VMoNbS6 (Cm); rev-vdW-DF2; theoretical energy band gap 0.0 eV
C2 N2 Nb1 Ti3 (R3m), -4.5% uniaxial strain along [11-20]; PBEsol; density of electronic states g(E) within roughly 0.2 eV on either side of the Fermi level 0.352 states/eV per atom; energy relative to the unstrained structure 30.91 meV/atom; uniaxial stress (+ tensile, − compressive) -22.37 GPa
O6 Sr2 Ti1 Zr1 (P2₁/c); SevenNet-0 (machine-learned potential); formation energy -3.2 eV atom⁻¹
Ba2 Cu1 O3 (Immm), +3.6% biaxial strain in the (001) plane; GAM; R(589 nm) 11.60 %; n at 589 nm 2.002; optical extinction coefficient at a wavelength of 589 nm 0.214; n at 193 nm 2.122; optical extinction coefficient at a wavelength of 193 nm 0.894
Au1 Cu1 Rb2 Te2 (C2/m); PET-OMat-S+D3(BJ) (machine-learned potential) (remark: without LO-TO splitting); highest phonon wavenumber at q = 0 (without LO–TO splitting) 261 1/cm
Ge1 Hg1 Li2 S2 Se2 (Fmm2), +2% biaxial strain in the (001) plane; GLLB-SC (remark: doubtful); hole eff. mass (directional harmonic avg.) 0.672 m₀
Al3 As4 Ga2 P1 (Imm2); HSE06; theoretical minimum direct energy gap 2.077 eV
Ag2 Ge1 Mn1 S4 (I4̄), spins parallel; PBEsol; highest spin moment of any atom 4.090 Bohr magnetons